DFT results

amorphous Al₂O₃ with one added Sn atom, net charge +2, mean of the cells | PBEsol on r2SCAN geometries (remark: not checked against measurements; a learned potential made the glass; a lower path may be missing) | barrier to migrate 10 Å from its lowest site: 4.27 eV
second intermediate in the aqueous cleavage of the Si-H bond of SiH-H on an edge of a ten-atom cage cut from silicon and capped with H, as on a (100) face (a cluster model of silicon) by OH⁻, 3 further explicit waters, etchant at 1 mol/L, associative path; at this point: with the bond broken and a new group on the center | ωB97M-V/SMD//B3LYP-D4 | intrinsic atomic orbital charge on the central Si: 0.73 e | intrinsic atomic orbital charge on the leaving H: -0.50 e | Si-O Wiberg bond order (new bond): 0.78
Nb4CuSi (P4/mcc), r2SCAN structure | r²SCAN | product ρλ of resistivity and mean free path (constant mean free path, along a): 18.8 ×10⁻¹⁶ Ω m² | product ρλ of resistivity and mean free path (constant mean free path, along c): 9.23 ×10⁻¹⁶ Ω m² | product ρλ of resistivity and mean free path (constant mean free path, from the conductivity's mean over directions): 14.0 ×10⁻¹⁶ Ω m²
lanthanum-doped wurtzite Al₀.₇₅Sc₀.₂₅N (8.33% of cation sites), (0001)-oriented film at +2% biaxial strain, single Al₃₂Sc₁₂La₄N₄₈ special quasirandom structure, lowest unconstrained polarization-switching path found for 48 formula units | r2SCAN+rVV10 | volume per cation site (at the transition state): 24.40 Å³ | c/a ratio (at the transition state): 1.488 | theoretical band gap (at the transition state): 2.67 eV
amorphous mixed oxide of indium, gallium and zinc in the atomic proportions 1:2:1, O atom (bonded to 1 In, 1 Ga and 1 Zn; 2.86 Å from the defect) at an O vacancy (charge 0; the missing O was bonded to 3 Ga; nearest metals Ga at 1.6 Å, Ga at 1.8 Å, Ga at 2.4 Å, Zn at 2.7 Å and Ga at 3.5 Å) | LAK on r2SCAN geometries (remark: such values missed their lab check; a learned potential made the glass) | quadrupole coupling C_Q of ¹⁷O: 5.48 MHz
gaseous CH3CH(CH3)NCHCHNH | PBE0-D3(BJ) | N-H distance: 1.02 Å
LuRhSn (P-62m, #189), r2SCAN-optimized geometry | r2SCAN+SOC + Boltzmann transport with a constant mean free path (remark: the same calculation in r2SCAN missed its lab check) | apparent carrier density from the size of the mean Hall coefficient at 295 K: 1.97 ×10²² cm⁻³ | Hall mobility at 295 K per nm of mean free path: 1.75 cm²/(V s)
initially clean a-HfO₂ after O → 2 F exchange at 10.0 O sites per nm², surface unit cell of 1.20 nm² | r2SCAN+rVV10 (remark: a rebuilt layer, which a real surface needn't reach; one patch of a glass that a learned potential made; the slab may be too thin) | number of broken back bonds in the cell: 1
reaction MoH2Cp2* + H* → MoHCp2* + H2* on Mo(110) precovered with 11.4 H per nm², 1.75 nm² surface supercell | r2SCAN+rVV10//rev-vdW-DF2 (remark: the same calculation in rev-vdW-DF2 missed its lab check on clean surfaces' barriers; the barrier may be far too high, as the path may not begin at the reactant's lowest pose; the clean surface's value is doubtful; the clean surface's cell may differ in width) | energy of the transition state less that on the clean surface, both relative to the gas: 1.08 eV
tetragonal PbTiO₃, In_Pb | r2SCAN with HSE06 band edges (remark: this method missed its lab check on levels) | zero phonon line (hole capture at charge -1): 1.94 eV | relaxation energy (hole capture at charge -1): 1.07 eV | mean phonon energy (hole capture at charge -1): 35 meV | lower bound on the Huang Rhys factor (hole capture at charge -1): 30.4 | classical barrier to nonradiative capture (hole capture at charge -1): 0.18 eV | emission width at 300 K (hole capture at charge -1): 0.59 eV
neutral He atom interacting with a neutral Pb atom in vacuum, lowest electronic state identified | scalar-relativistic r2SCAN | energy of the next electron configuration found above the lowest (0.1 Å apart): 0.43 eV | energy of the next electron configuration found above the lowest (0.125 Å apart): 0.56 eV | energy of the next electron configuration found above the lowest (0.15 Å apart): 0.69 eV | energy of the next electron configuration found above the lowest (0.2 Å apart): 0.77 eV | energy of the next electron configuration found above the lowest (0.25 Å apart): 0.88 eV | energy of the next electron configuration found above the lowest (2.2 Å apart): 0.90 eV
bare β-Ga2O3(010), O atom (in C5HF6O2; bonded to C, and to Ga of the surface) of reacted hexafluoroacetylacetone (enol) (split into C5HF6O2 (on Ga and O) and H (on O)), coverage 0.73 per nm² | PBEsol ΔSCF on r2SCAN+rVV10 geometries (remark: its lab check passed, but had no case like this; the surface is metastable, as it has a lower form; other products may be lower) | core-level O 1s binding energy (from the vacuum level of the adsorbate-free surface, calibrated to one measured line): 537.48 eV | core-level O 1s binding-energy shift (relative to the substrate's own line): 1.06 eV
W (Im-3m, #229), kink in a step parallel to the [001] direction on the (110) facet, non-reconstructed (10 5 -1) vicinal model, 7.9 Å between kinks, 6.7 Å terraces | RPBE on rescaled PBEsol geometries (remark: the same calculation in r2SCAN+rVV10 missed its lab check; negative in at least one functional, perhaps from numerical error or the kinks' interaction) | kink formation energy: -66 meV
HF-dosed m-ZrO₂(-111), initially clean, at an uptake of 5.3 HF nm⁻², removal of one surface atom as ZrF4(g), surface unit cell of 1.33 nm² | HSE06//r2SCAN+rVV10 (remark: not checked against measurements; a rebuilt layer, which a real surface needn't reach; an upper bound) | removal energy (at the easiest site found, with any ligands taken from the surface): 5.26 eV
amorphous InGaZnO4 of low density (5.53 g/cm³), O atom (bonded to 1 In, 1 Ga and 2 Zn; 2.60 Å from the defect) at interstitial H (charge -1; as H on metal; nearest metals Zn at 1.8 Å, In at 1.9 Å, Zn at 2.5 Å, Ga at 2.8 Å and In at 3.1 Å) | LAK on r2SCAN geometries (remark: such values missed their lab check; a learned potential made the glass; usually not the lowest form at this charge) | quadrupole coupling C_Q of ¹⁷O: 3.68 MHz
Si(100)-(2×1), with one OH and one H on each dimer, and every OH on the same side of the row, reaction O-H* + Hf(NEtMe)4 → O-Hf(NEtMe)3* + HNEtMe (first ligand exchange), 1.18 nm² cell | r2SCAN+rVV10 (remark: not checked against measurements) | reaction energy (from the separated reactants to the separated products): -1.58 eV | reaction energy (from the separated reactants to the separated products, at the best site found): -1.75 eV | reaction energy (from the separated reactants to the adsorbed products, before desorption): -2.32 eV | desorption energy of the gaseous product: 0.74 eV
wurtzite ZnO, N_O, net spin moment: 2 μB for charge +1, 1 μB for charge 0 | r²SCAN (remark: one charge is never the lowest (negative U); one charge would lose its carrier to a band; such energies were too low in their lab check) | vertical emission energy if radiative (electron capture at charge +1): 1.07 eV | vertical photoionization energy (hole release from charge +1): 0.19 eV
SiH2(NHtBu)2 adsorbed on amorphous Al2O3 with 7.2 F per nm², coverage 0.45 per nm², intact | HSE06-D3//r2SCAN+rVV10 (remark: not checked against measurements; one small patch, and a learned potential made the glass; the surface is metastable, as it has a lower form; a bond of the surface opens) | adsorption energy (negative if bound): -2.08 eV
dissociative electron attachment to gas-phase Sn(O₂CH) giving O₂CH⁻ and Sn | r2SCAN-D4//ωB97X-D3(BJ) (remark: not checked against measurements; an atom's spin-orbit lowering may be too small) | thermochemical threshold energy at 0 K: 0.74 eV
amorphous indium zinc oxide with an atomic In:Zn ratio of 1:1, O atom (bonded to 3 In; to 3 In and 1 Zn without the defect; 2.99 Å from the defect) at an O vacancy (charge 0; the missing O was bonded to 2 In and 1 Zn; nearest metals Zn at 1.7 Å, In at 1.7 Å, In at 2.1 Å, In at 3.2 Å and In at 3.4 Å) | HSE06 on r2SCAN geometries (remark: such values missed their lab check; a learned potential made the glass) | quadrupole coupling C_Q of ¹⁷O: 5.07 MHz
neutral Ta atom interacting with a neutral Os atom in vacuum, lowest-energy spin-unrestricted solution found | scalar-relativistic ωB97M-V (remark: unlike r2SCAN's) | net number of unpaired spins (0.6 Å apart): 3 | net number of unpaired spins (0.9 Å apart): 1
Zr-alloyed CaTiO₃ perovskite with 6 Zr on the Ti sublattice per 8 formula units, single stress-free SQS cell, P21, axes a_pc ≤ b_pc ≤ c_pc | PBEsol (remark: not checked against measurements) | lattice constant a: 3.944 Å | lattice constant b: 3.944 Å | lattice constant c: 3.966 Å | volume per formula unit: 61.66 Å³ | mean bond angle at the anions that join octahedra: 146.5 degrees | largest deviation of a cell angle from 90°: 1.9 degrees
breaking of the Ge-Si bond in a cluster model of SiGe, GeF₃-SiH₃, on reaction with HF₂⁻ in the aqueous phase, 3 added explicit waters, c(etchant) = 1 mol/L, along the associative path | ωB97M-V/C-PCM//B3LYP-D4 (remark: this method missed its lab check) | Gibbs energy of the reactant complex relative to the separated reactants (25 °C): 30.1 kJ/mol | Gibbs energy of the first intermediate relative to the separated reactants (adduct, 25 °C): -6.4 kJ/mol | Gibbs energy of the second transition state relative to the separated reactants (Ge-F forms and H transfer, 25 °C): 1.8 kJ/mol | Gibbs energy of the second intermediate relative to the separated reactants (adduct, 25 °C): 4.0 kJ/mol | Gibbs energy of the third transition state relative to the separated reactants (Ge-Si breaks and H transfer, 25 °C): 130.1 kJ/mol | Gibbs energy of the product complex relative to the separated reactants (25 °C): -52.8 kJ/mol
the aqueous cleavage of the Si-O bond of Si(OH)2-O in the ring Si(OH)2O(SiH2O) (a cluster model of strained SiO2) by water (helped by H3PO4), 3 further explicit waters, etchant at 1 mol/L, associative path | r2SCAN-D4/SMD//B3LYP-D4 (remark: this method missed its lab check; in ωB97M-V/SMD it lies below a neighboring minimum, so is no barrier from that side) | Gibbs energy of the second transition state relative to the separated reactants (Si-O breaks and 3 H transfers, 25 °C): 4.8 kJ/mol